Relaxed structures from a DFT study of O on Si's site in Si (Fd-3m)

They can include metastable forms and reference structures, such as a clean host or a free molecule. Learned potentials proposed many of the starting structures, and made any amorphous part.

A periodic cell (OSi215, charge -1, net moment 1 μB), relaxed in HSE06:
216
Lattice="16.3327 0 0 0 0 16.3327 0 -16.3327 0" pbc="T T T"
Si 0.682 -15.65 0.681
Si 6.139 -15.651 0.673
Si 11.562 -15.652 0.682
Si 3.412 -12.921 0.681
Si 8.848 -12.932 0.675
Si 14.29 -12.923 0.682
Si 0.681 -10.194 0.673
Si 6.125 -10.208 0.679
Si 11.571 -10.21 0.675
Si 3.4 -7.484 0.675
Si 8.846 -7.487 0.679
Si 14.29 -7.501 0.674
Si 0.681 -4.771 0.682
Si 6.123 -4.762 0.675
Si 11.56 -4.773 0.681
Si 3.41 -2.042 0.682
Si 8.832 -2.043 0.674
Si 14.289 -2.044 0.681
Si 4.782 -14.285 2.032
Si 10.203 -14.292 2.045
Si 15.654 -14.286 2.038
Si 2.048 -11.551 2.032
Si 7.489 -11.57 2.04
Si 12.931 -11.565 2.045
Si 10.209 -8.85 2.04
Si 4.762 -8.844 2.04
Si 15.652 -8.847 2.045
Si 2.04 -6.129 2.045
Si 7.482 -6.124 2.04
Si 12.923 -6.144 2.032
Si 4.768 -3.402 2.045
Si 10.189 -3.41 2.032
Si 15.65 -3.408 2.038
Si 2.047 -0.679 2.038
Si 7.485 -0.681 2.045
Si 12.924 -0.683 2.038
Si 8.843 -15.654 3.408
Si 14.29 -15.652 3.393
Si 3.42 -15.647 3.384
Si 0.686 -12.913 3.384
Si 6.133 -12.928 3.41
Si 11.568 -12.929 3.402
Si 3.404 -10.199 3.41
Si 8.849 -10.21 3.404
Si 14.292 -10.205 3.409
Si 0.679 -7.49 3.408
Si 6.122 -7.484 3.404
Si 11.567 -7.495 3.41
Si 3.404 -4.765 3.402
Si 8.838 -4.766 3.41
Si 14.285 -4.781 3.384
Si 0.681 -2.042 3.393
Si 6.127 -2.041 3.409
Si 11.551 -2.047 3.384
Si 2.064 -14.269 4.723
Si 12.907 -3.426 4.723
Si 7.489 -14.292 4.779
Si 12.931 -14.293 4.757
Si 4.769 -11.564 4.768
Si 10.21 -11.571 4.77
Si 15.659 -11.566 4.761
Si 12.93 -8.851 4.779
Si 2.041 -8.843 4.779
Si 7.486 -8.847 4.763
Si 4.761 -6.123 4.77
Si 10.202 -6.131 4.768
Si 15.644 -6.129 4.761
Si 2.04 -3.402 4.757
Si 7.481 -3.402 4.779
Si 4.767 -0.673 4.761
Si 10.204 -0.688 4.761
Si 15.652 -0.681 4.75
Si 6.12 -15.65 6.138
Si 11.567 -15.656 6.112
Si 0.708 -15.624 6.065
Si 3.406 -12.926 6.124
Si 8.859 -12.934 6.14
Si 14.294 -12.929 6.113
Si 0.683 -10.213 6.138
Si 6.129 -10.204 6.132
Si 11.572 -10.221 6.14
Si 3.399 -7.473 6.14
Si 8.842 -7.491 6.132
Si 14.289 -7.482 6.138
Si 0.677 -4.766 6.112
Si 6.112 -4.761 6.14
Si 11.565 -4.768 6.124
Si 14.263 -2.07 6.065
Si 3.404 -2.038 6.113
Si 8.851 -2.044 6.138
Si 15.686 -14.282 7.441
Si 15.618 -3.413 7.44
Si 12.919 -0.715 7.44
Si 2.051 -0.646 7.441
Si 4.752 -14.29 7.5
Si 10.229 -14.303 7.496
Si 2.043 -11.581 7.5
Si 7.49 -11.571 7.493
Si 12.941 -11.591 7.496
Si 10.209 -8.852 7.493
Si 4.762 -8.842 7.493
Si 15.652 -8.847 7.495
Si 2.03 -6.104 7.496
Si 7.481 -6.124 7.493
Si 12.928 -6.114 7.5
Si 4.742 -3.391 7.496
Si 10.219 -3.405 7.5
Si 7.485 -0.681 7.495
Si 14.5 -15.862 8.706
Si 0.471 -1.833 8.706
Si 8.858 -15.659 8.854
Si 3.374 -15.64 8.861
Si 0.692 -12.959 8.861
Si 11.675 -13.037 8.868
Si 6.123 -12.929 8.852
Si 3.403 -10.209 8.852
Si 8.871 -10.232 8.856
Si 14.298 -10.219 8.854
Si 0.674 -7.475 8.854
Si 6.1 -7.462 8.856
Si 11.568 -7.485 8.852
Si 8.847 -4.765 8.852
Si 3.296 -4.657 8.868
Si 14.279 -4.736 8.859
Si 11.597 -2.053 8.859
Si 6.113 -2.035 8.854
O 15.649 -0.684 9.082
Si 13.113 -14.474 10.189
Si 7.489 -14.295 10.208
Si 4.749 -11.583 10.217
Si 10.264 -11.626 10.197
Si 15.657 -11.592 10.209
Si 12.934 -8.851 10.208
Si 2.038 -8.844 10.208
Si 7.485 -8.847 10.206
Si 4.707 -6.068 10.197
Si 10.221 -6.111 10.217
Si 15.647 -6.103 10.209
Si 7.482 -3.399 10.208
Si 1.858 -3.22 10.189
Si 4.741 -0.676 10.209
Si 10.23 -0.685 10.209
Si 1.96 -14.373 10.268
Si 13.009 -3.324 10.266
Si 0.547 -15.786 11.579
Si 6.117 -15.652 11.565
Si 11.622 -15.686 11.572
Si 3.369 -12.964 11.557
Si 14.325 -12.984 11.572
Si 8.864 -12.942 11.565
Si 0.68 -10.216 11.565
Si 6.121 -10.212 11.566
Si 11.581 -10.226 11.565
Si 3.391 -7.468 11.565
Si 8.85 -7.483 11.566
Si 14.291 -7.478 11.565
Si 6.107 -4.752 11.565
Si 0.647 -4.71 11.572
Si 11.602 -4.731 11.557
Si 3.348 -2.007 11.572
Si 8.854 -2.042 11.565
Si 14.418 -1.915 11.582
Si 4.753 -14.293 12.929
Si 10.239 -14.307 12.91
Si 2.04 -11.58 12.929
Si 7.495 -11.572 12.92
Si 12.946 -11.601 12.91
Si 10.211 -8.856 12.92
Si 4.76 -8.838 12.92
Si 15.652 -8.847 12.921
Si 2.025 -6.094 12.91
Si 7.477 -6.122 12.92
Si 12.932 -6.115 12.928
Si 4.732 -3.387 12.91
Si 10.218 -3.401 12.928
Si 7.485 -0.681 12.921
Si 15.686 -14.32 12.952
Si 15.621 -3.375 12.953
Si 12.958 -0.712 12.953
Si 2.013 -0.647 12.952
Si 3.402 -15.651 14.303
Si 8.86 -15.656 14.275
Si 14.287 -15.647 14.306
Si 0.681 -12.931 14.303
Si 6.127 -12.931 14.28
Si 11.576 -12.937 14.287
Si 3.401 -10.206 14.28
Si 8.848 -10.21 14.288
Si 14.295 -10.222 14.275
Si 0.676 -7.472 14.275
Si 6.123 -7.484 14.288
Si 11.57 -7.488 14.28
Si 3.395 -4.757 14.287
Si 8.845 -4.763 14.28
Si 14.29 -4.764 14.303
Si 0.686 -2.046 14.306
Si 6.111 -2.038 14.275
Si 11.569 -2.043 14.303
Si 7.496 -14.293 15.636
Si 4.768 -11.565 15.642
Si 10.212 -11.573 15.646
Si 12.931 -8.858 15.636
Si 2.04 -8.837 15.636
Si 7.486 -8.847 15.649
Si 4.759 -6.121 15.646
Si 10.203 -6.13 15.642
Si 7.475 -3.401 15.636
Si 2.049 -14.284 15.661
Si 12.929 -14.291 15.662
Si 15.656 -11.564 15.655
Si 15.648 -6.131 15.655
Si 2.042 -3.404 15.662
Si 12.923 -3.41 15.661
Si 4.769 -0.677 15.655
Si 10.202 -0.685 15.655
Si 15.652 -0.681 15.657
